Computed values

1. Al3Ga2Sb2As3 [Cm], -1% biaxial strain in the (001) plane: PBEsol lowest optical phonon at the zone centre (negative if imaginary) 49.08 cm⁻¹
2. O3Te [P6322]: PBEsol lowest optical phonon at the zone centre (negative if imaginary) 185.5 cm⁻¹, mean lattice thermal conductivity at 300 K 33.60 W/(m K), lattice thermal conductivity across the c axis at 300 K 23.74 W/(m K), lattice thermal conductivity along the c axis at 300 K 53.33 W/(m K), mean lattice thermal conductivity at 300 K with a single isotope of each element 34.80 W/(m K)
3. NbTe2 [R3m]: optPBE-vdW lowest optical phonon at the zone centre (negative if imaginary) 93.04 cm⁻¹
4. HfV2Mo3 [Cmmm]: PET-MAD-S 1.6 (machine-learned potential) lowest optical phonon at the zone centre (negative if imaginary) 119.0 cm⁻¹
5. Al2BrClSe2 [Cm], at the lattice parameters of Al2Te2ClBr: PET-OMAD-S+D3(BJ) (machine-learned potential) lowest optical phonon at the zone centre (negative if imaginary) 36.51 cm⁻¹
6. AsGa3InSb3 [Pmm2], +1.5% uniaxial deformation along [100]: MACE-MPA-0 (machine-learned potential) lowest optical phonon at the zone centre (negative if imaginary) 45.00 cm⁻¹
7. In3AlSb2As2 [C2], at 0.5 GPa: PBEsol lowest optical phonon at the zone centre (negative if imaginary) 44.60 cm⁻¹
8. AlFe2Mn [Fm-3m], at the lattice parameters of MnFe2Ga: HSE06 (remark: doubtful) lowest optical phonon at the zone centre (negative if imaginary) -345.0 cm⁻¹